Simulation summary

Formula & Space group & System & Functional & Remark & Formation energy [eV] \\
\hline
Si₄CGe₃ & Amm2 & neutral C-on-Si antisite defect (C_Si) (next to 2 C), 32-atom host supercell, chemical potentials taken from the elemental phases & r²SCAN & doubtful: it includes the strain energy of another functional's geometry & 3.99 \\
FeB-type TiSi & Pnma & neutral Ti interstitial (Tiᵢ), 32-atom supercell, Ti-rich conditions & PET-OMat-S (machine-learned potential) & - & 5.00 \\
Janus SnSSe & P3m1 & neutral S-on-Sn antisite defect (S_Sn), +0.8% biaxial (0001) strain, 27-atom supercell, elemental reference states & PBE+D3(BJ) & - & 2.30 \\
SnGeSSe₃ & Pm & neutral vacancy on the Se sublattice (V_Se) (site 2 of 6), 24-atom host supercell, chemical potentials taken from the elemental phases & PET-OMat-S (machine-learned potential) & doubtful: it includes the strain energy of another functional's geometry & 0.95 \\
HfTiVN3 & P3m1 & neutral Hf vacancy, 24-atom cell, from the pure elements & PET-OMat-S (machine-learned potential) & - & 2.50 \\
HfPtS2Se2 & Pm & neutral Pt-on-S antisite (next to 1 Hf and 2 Pt), 24-atom cell, from the pure elements & SevenNet-0 (machine-learned potential) & doubtful: it includes the strain energy of another functional's geometry & 1.80 \\
ordered PbS₀.₅Se₀.₅ & R3̄m & neutral vacancy on the Pb sublattice (V_Pb), 28-atom host supercell, chemical potentials taken from the elemental phases & GGA-PBE & doubtful & 1.97 \\
ScInZr₂N₄ & R3m & neutral In-on-Zr antisite defect (In_Zr) (site 1 of 2), 32-atom host supercell, chemical potentials taken from the elemental phases & r2SCAN+rVV10 & doubtful: it includes the strain energy of another functional's geometry & 5.35 \\
ordered Cu₃Sn₀.₅Ge₀.₅ & Pmm2 & neutral vacancy on the Sn sublattice (V_Sn), 32-atom host supercell, chemical potentials taken from the elemental phases & r²SCAN & doubtful: it includes the strain energy of another functional's geometry & 1.23 \\
Na₂Cu₄S₃ & C2/m & neutral vacancy on the S sublattice (V_S) (site 3 of 3), 36-atom host supercell, chemical potentials taken from the elemental phases & r²SCAN & - & 2.90 \\
ZrTi₂O & Cmmm & neutral vacancy on the Zr sublattice (V_Zr) (4-fold site), 32-atom host supercell, chemical potentials taken from the elemental phases & SevenNet-l3i5 (machine-learned potential) & - & 1.41 \\
ordered Ge₀.₁Si₀.₉ & R3m & neutral vacancy on the Si sublattice (V_Si) (site 6 of 9), 40-atom supercell, Si-rich conditions & LDA & doubtful: it includes the strain energy of another functional's geometry & 3.68 \\
A15 Ta₃Sb & - & neutral interstitial O atom (Oᵢ), 32-atom supercell, Sb-rich conditions & SevenNet-l3i5 (machine-learned potential) & - & -1.78 \\
WMoTeSe₃ & Cm & neutral Te-on-Mo antisite defect (Te_Mo) (next to 5 Se and 1 Te), 24-atom host supercell, chemical potentials taken from the elemental phases & GGA-PBEsol & doubtful: it includes the strain energy of another functional's geometry & 4.34 \\
NaPSe2 & C2/m & neutral Se vacancy (5-fold site), 32-atom cell, from the pure elements & r²SCAN & - & 1.95 \\
TiHfCN & P4/mmm & neutral vacancy on the N sublattice (V_N), 32-atom supercell, +0.5% in-plane biaxial strain, (001)-oriented in the ordered crystal's frame, pure-element reservoirs & PET-OMAD-S (machine-learned potential) & - & 4.05 \\